First-principles data

| Compound | Space group | System | Functional | Remark | Result |
|---|---|---|---|---|---|
| indium gallium zinc oxide (InGaZnO4) | P2/m | Os(Ga) defect, ordered cation arrangement, net magnetization 2 μB (q = +3), 1 μB (q = +2) | HISS | such values missed their lab check | Franck–Condon relaxation energy in charge state +3 after a vertical transition from charge state +2 1.03 eV; S (q = +3, from the q = +2 geometry) 26; ħΩ (charge +3, +3/+2 configuration coordinate) 34 meV; Franck–Condon relaxation energy in charge state +2 after a vertical transition from charge state +3 1.03 eV; S (q = +2, from the q = +3 geometry) 26; ħΩ (charge +2, +3/+2 configuration coordinate) 35 meV |
| a free-standing (110) film of 8 cation layers cut from monoclinic (P21/c) HfO2 | - | with 3 × (O replaced by 2 F) on each face per 38 Å² cell | r²SCAN+rVV10 | not checked against measurements | average net cation charge from Bader analysis in cation layer 1 from the surface, mean of both surfaces 2.71 e; average net cation charge from Bader analysis in cation layer 2 from the surface, mean of both surfaces 2.71 e; average net cation charge from Bader analysis in cation layer 3 from the surface, mean of both surfaces 2.65 e; average net cation charge from Bader analysis in cation layer 4 from the surface, mean of both surfaces 2.65 e |
| amorphous Al2O3 with 7.2 OH per nm² | - | inhibitor layer of pentanenitrile (bound by BuCN + H* → C5H10N*), 1.11 nm² cell | HSE06-D3(BJ)//r²SCAN+rVV10 | r2SCAN+rVV10 missed its lab check on layers' densities and losses; one patch of a glass that a learned potential made; sensitive to the site; the slab has a lower form; this layer may not form | reaction energy per newly adsorbed molecule as the surface density rises from 0 to 0.9 molecules/nm² -1.20 eV; reaction energy per newly adsorbed molecule as the surface density rises from 0.9 to 1.8 molecules/nm² -1.43 eV; reaction energy per newly adsorbed molecule as the surface density rises from 1.8 to 2.7 molecules/nm² -1.03 eV; reaction energy per newly adsorbed molecule as the surface density rises from 2.7 to 3.6 molecules/nm² -1.56 eV; reaction energy per newly adsorbed molecule as the surface density rises from 3.6 to 4.5 molecules/nm² -0.80 eV; reaction energy per newly adsorbed molecule as the surface density rises from 4.5 to 5.4 molecules/nm² -0.12 eV |
| the antiphase boundary on (1 1 0) with displacement vector 1/2[1 -1 0] in L12 Al3Sc | - | - | LAK + Landauer transport | the same calculation in r2SCAN missed its lab check on pure metals' clean boundaries | Sharvin-corrected specific resistance 1.42 fΩ m²; mean probability of electron backscattering at the interface 44.7 %; G/A (Landauer) 0.3154 ×10¹⁵ S/m² |
| S at the Σ7 (321)[-111] symmetric tilt grain boundary in fcc Rh | - | one solute atom per 0.81 nm² | DFT-PBEsol | only its sign in r2SCAN was checked against measurements; a lower, rearranged form isn't counted | solute-induced change in the work of separation per solute atom in the Rice-Wang model, lowest-energy site on either fracture surface (negative = embrittling) -1.83 eV |
| molybdenum silicide (MoSi2) | I4/mmm | C11b, uniaxial tension along [001] superimposed on a constant 4 GPa hydrostatic pressure, remaining stresses relaxed, stress and strain zeroed at the hydrostatic state | DFT-r2SCAN | - | transverse strain perpendicular to the loading direction and to [100] at 1% tensile strain -0.2 %; transverse strain perpendicular to the loading direction and to [100] at 2.5% tensile strain -0.5 %; transverse strain perpendicular to the loading direction and to [100] at 5% tensile strain -0.9 %; transverse strain perpendicular to the loading direction and to [100] at 7.5% tensile strain -1.3 %; transverse strain perpendicular to the loading direction and to [100] at 10% tensile strain -1.7 % |
| freestanding Hf0.5Zr0.5O2 membrane with (001) faces and 6 cation layers, derived from the antipolar orthorhombic Pbca polymorph | - | indices based on a 10.0 × 5.2 × 5.1 Å unit cell, layered Hf/Zr ordering, 5 adsorbed H2O per face, 53 Å² surface cell | one-shot HSE06 on r²SCAN+rVV10 orbitals and geometries | not checked against measurements | E_rel w.r.t. monoclinic P21/c bulk and H2O(g) at 0 K -14.4 meV per cation; bulk energy of the parent phase with respect to monoclinic P21/c bulk 55.1 meV per cation |
| a free-standing (111) film of 4 cation layers cut from non-polar orthorhombic (Pbcn) ZrO2 | - | indexed on a 5.0 × 5.6 × 5.2 Å cell, bare | one-shot HSE06 on r²SCAN+rVV10 orbitals and geometries | not checked against measurements | bulk energy of the parent phase with respect to monoclinic P21/c bulk 108.6 meV per cation |
| 180° domain wall parallel to (31-40) in AlN (wurtzite, P6_3mc) | - | kinked IDB*, kink spacing 3½ cells, migrating by kink motion, +5% biaxial strain perpendicular to the polar axis | LDA on r²SCAN+rVV10 geometries | not checked against measurements | domain-wall energy 217.8 mJ/m²; barrier to domain-wall propagation by one step, whole wall moving together 72.8 mJ/m² |
| Ag | Fm-3m | H(i) defect, lowest-energy site, H referenced to gas-phase H2 | r²SCAN+rVV10 on rescaled r²SCAN geometries | - | solution energy E_sol excluding zero-point energy 0.67 eV; ZPE-corrected solution energy (ZPE from r2SCAN) 0.62 eV |
| gas-phase dissociation TaCl5(py)⁻ → TaCl4(py)⁻ + Cl | - | py: pyridine | ωB97M-V//ωB97X-D3(BJ) | not checked against measurements | energy of dissociation at 0 K 4.33 eV |
| cyclo[CCH2CHCHCHCHCHCH] on the Al termination of θ-CuAl2(001) | - | - | rev-vdW-DF2 | - | minimum adsorbate–surface C–Al distance 1.97 Å; maximum C-C bond length within the adsorbate 1.55 Å |
| gaseous MeCH=NH | - | name: ethanimine | ωB97M-V without VV10//ωB97X-D3(BJ) | - | dipole moment 2.09 D; static isotropic electronic polarizability α_iso 5.29 Å3 |
| antipolar orthorhombic (Pbca) HfO2 with Ti on 6.25% of the cation sites | - | stress-free, one quasi-random Hf30Ti2O64 cell | DFT-PBEsol | not checked against measurements | short lattice constant of the pseudocubic cell 4.972 Å; intermediate pseudocubic lattice parameter 5.031 Å; long-axis lattice parameter of the pseudocubic cell 5.202 Å |
| amorphous In-Zn oxide (In:Zn = 5:1) | - | In atom (neighbours O at 2.05, 2.23, 2.27 and 2.30 Å; nearest metal In at 3.10 Å; 1.74 Å from the defect) with the most spin in its sphere at an O vacancy (charge +1; the missing O was bonded to 3 In and 1 Zn; nearest metals In at 1.7 Å, Zn at 2.4 Å, In at 2.7 Å, In at 2.9 Å and In at 2.9 Å) | DFT-r2SCAN | not checked against measurements; a learned potential made the glass; it may ionize in a larger cell; this method's Ga and In couplings were 30 to 70% too small in two measured radicals; the isotropic part lacks core polarization; this form is never the stable one in HSE06 | isotropic hyperfine constant A_iso of ¹¹⁵In 3878 MHz; smallest-magnitude principal value of the ¹¹⁵In hyperfine tensor 3826 MHz; principal ¹¹⁵In hyperfine coupling constant of intermediate magnitude 3831 MHz; largest-magnitude principal value of the ¹¹⁵In hyperfine tensor 3978 MHz |
| formation of Al* and F* from AlF* on an Al3Ti(110) slab with Al termination | - | - | optB88-vdW//rev-vdW-DF2 | the same calculation in rev-vdW-DF2 missed its lab check | activation barrier relative to the adsorbed reactant 0.69 eV; transition-state level on the energy profile, with the gas-phase reactant as zero -1.08 eV |
| intermetallic Ru2Al3 | I4/mmm | migration of the F interstitial, fastest direction, in the (001) plane, at 1 bar F2, assuming a dilute solution and no compound formation | PBEsol + harmonic transition-state theory on rescaled r²SCAN geometries and vibrations | not checked against measurements; the barrier differs much at the rougher settings that chose the path; beyond the dilute limit, so only a formal value | base-10 logarithm of the permeability in atoms per meter per second at 100 °C 12.3 |
| reaction W(N(CH3)2)2* → W(CH3NCH2)(N(CH3)2)* + H* on W(110) | - | - | RPBE//rev-vdW-DF2 | - | activation barrier relative to the adsorbed reactant 1.08 eV |
| gaseous Li(guan) | - | guan: N,N'-diisopropyl-2-dimethylamidoguanidinato | PBE0-D3(BJ) | - | dipole moment 1.39 D; energy of the highest occupied molecular orbital -5.15 eV; theoretical HOMO-LUMO separation 4.63 eV; E_ZPVE 761.6 kJ mol⁻¹; entropy at 298 K and standard pressure 518 J/(mol K); wavenumber of the strongest IR-active mode in the harmonic approximation 1535 cm⁻¹ |
| ruthenium at the coincidence-lattice interface between Cu(111) and the C-terminated (-1-1-1) face of cubic 3C-SiC | - | area per solute 0.72 nm², supercell with 13:9 surface cells, rotation angle 13.9°, in-plane strains in SiC of -1.4% and -1.4% | DFT-PBEsol | not checked against measurements; an idealized interface, with no sites tried inside the SiC | impurity segregation energy from substitutional solution in bulk copper, energetically most favourable site (negative if bound) -0.15 eV |
| the reaction CH2CHCH2* → CH2CCH2* + H* on Ir(111) | - | - | RPBE//rev-vdW-DF2 | - | activation barrier relative to the adsorbed reactant 0.49 eV |
| the gas-phase dissociative ionization e⁻ + InMe3(thf) → InMe2(thf) + CH3⁺ + 2 e⁻ | - | thf: tetrahydrofuran | B2GP-PLYP-D3(BJ)//ωB97X-D3(BJ) | not checked against measurements | thermodynamic threshold (T = 0 K) 12.56 eV |
| interstitial H in amorphous In-Ga-Zn oxide (In:Ga:Zn = 2:1:2) | - | mean over sites | DFT-r2SCAN | a learned potential made the glass; not checked against measurements | lowest single-step proton hopping barrier between O atoms, charge state +1 0.71 eV |
| OH-terminated amorphous SiO2 (4.1 OH nm⁻²) | - | reaction O-H* + AlMe2(OiPr) → O-AlMe2* + iPrOH (AlMe2(OiPr) = isopropoxodimethylaluminium) at a full inhibitor layer of bis(dimethylamino)dimethylsilane (bound by SiMe2(NMe2)2 + H* → SiC4H12N* + C2H7N; 2.1 per nm²), 1.45 nm² surface unit cell | r²SCAN+rVV10 | not checked against measurements; one patch of a glass that a learned potential made; the slab has a lower form; the top may be a constrained point on the way into the layer | transition-state energy referenced to the reactants at infinite separation -0.77 eV |
| 6-atom rhodium cluster on the bare (0001) face of β-Si3N4 | - | most stable structure located, not reacted with the substrate | r²SCAN+rVV10 | this method missed its lab check; a larger cell may hold a lower, longer shape; rests on an intact structure that is metastable against reacting with the surface; the program warned about an electronic state; the surface is metastable, as it has a lower form | −E_form per atom of the adsorbed cluster, relative to isolated adatoms (positive = stable) 0.09 eV; energy required to detach a single atom from the cluster onto the bare surface as an isolated adatom 0.03 eV; ΔE per atom relative to bulk metal 0.65 eV; binding energy per atom relative to free atoms (positive = bound) 5.14 eV; binding energy relative to separate adsorbed clusters of 4 and 2 atoms (positive if bound) -0.11 eV; binding energy relative to separate adsorbed clusters of 3 and 3 atoms (positive if bound) -1.03 eV |
| titanium silicide (TiSi2) | Fddd | Ti(i) defect, lattice parameters ordered a < b < c | DFT-r2SCAN | this method missed its lab check on diffusion in compounds | migration energy along a 0.99 eV; activation energy for diffusion along a (formation + migration), stoichiometric crystal at 300 °C 4.79 eV; migration energy E_m (∥ b) 1.09 eV; b-axis diffusion activation energy, E_f + E_m, stoichiometric crystal at 300 °C 4.89 eV; E_m along c 0.99 eV; activation enthalpy for diffusion parallel to c, ΔH_f + ΔH_m, at stoichiometry and 300 °C 4.79 eV |
| e + C2HF5 → F + CHF2CF2+ + 2e (dissociative ionization, gas phase) | - | parent molecule: pentafluoroethane | ωB97M-V//ωB97X-D3(BJ) | - | thermodynamic threshold (T = 0 K) 14.19 eV |
| adsorption layer of CH3C on the (10-11) facet of epsilon-phase TaN with nitrogen termination | - | 1.12 nm² surface supercell | optB88-vdW//rev-vdW-DF2 | not checked against measurements; the surface itself rearranges; at best metastable in rev-vdW-DF2; lies above a mixture of thinner and denser layers in rev-vdW-DF2 | integral formation energy per adsorbate at 8.9 nm⁻², CH4(g)/H2(g) references 2.17 eV |
| diamond cubic Si | Fd-3m | Be on Si's site, in its lowest form at each charge | DFT-r2SCAN | the spin is unsure | minimum principal component of the elastic dipole tensor for q = 0 (positive = expansive) -6.2 eV; second-largest principal component of the elastic dipole tensor for charge state 0 (positive if the defect expands the lattice) -6.2 eV; P_1 in the 0 charge state (elastic dipole principal values ordered P_1 ≥ P_2 ≥ P_3, positive for dilatation of the crystal) 1.3 eV |
| Cu2O(100) with 5.6 bridging OH per nm² (a model of copper's native oxide) | - | reaction CoCp(CO)2 → Co(C5H5)(CO)* + CO (CoCp(CO)2 = dicarbonyl(cyclopentadienyl)cobalt), 1.43 nm² cell, gas at 10 Pa | transition-state theory on r²SCAN+rVV10 | this method missed its lab check on sticking probabilities; a structure isn't fully relaxed | log10(r_net / s⁻¹) per site at 150 °C, competing reactions neglected -8.3; log10(r_net / s⁻¹) per site at 250 °C, competing reactions neglected -6.3; log10(r_net / s⁻¹) per site at 350 °C, competing reactions neglected -4.9; log10(r_net / s⁻¹) per site at 450 °C, competing reactions neglected -4.0 |
| pristine NiAl(110) | - | surface Ni atom (bonded to H, 6 Al and 4 Ni, and to Si of the adsorbate; level with the adsorbate-free surface's top heavy atom; one of 2 alike) beside intact adsorbed Si2H6, adsorbate coverage of 1.08 per nm² | r²SCAN ΔSCF on r²SCAN+rVV10 geometries | its lab check passed, but had no case like this; partly dissociated, with a bond stretched by over 18% | nickel 2p3/2 electron binding energy below the Fermi level after calibration against a single experimental peak 853.24 eV; nickel 2p3/2 core-electron binding energy shift (ΔCEBE) from the same level in the substrate 0.37 eV; initial-state part of BE(Ni 2p3/2) − BE(substrate Ni 2p3/2) 0.41 eV; final-state term of ΔE_B(Ni 2p3/2) relative to the substrate peak -0.04 eV |
| anatase TiO2 | I41/amd | interstitial Mo | DD-RSH-CAM | this charge state isn't settled | shortest Mo–O bond length, q = +6 1.74 Å; shortest Mo–O bond length, q = +5 1.73 Å; shortest Mo–O bond length, q = +4 1.88 Å; shortest Mo–O bond length, q = +3 1.89 Å; shortest Mo–O bond length, q = +2 2.02 Å |